| Formula | Symmetry | Case | Method | Remark | Result |
|---|---|---|---|---|---|
| SnSi2CGe2 (010) surface | No. 44 | 5.8 Å thin film | PBEsol | - | average nearest-neighbor distance ⟨dNN⟩ 2.234 Å; z_max − z_min of the slab's atomic positions 4.808 Å; separation of the closest pair of atoms 1.910 Å |
| Ni2SSe | P4mm | - | SevenNet-l3i5 (machine-learned potential) | doubtful: it includes the strain energy of another functional's geometry | formation energy per atom -0.3 eV atom⁻¹ |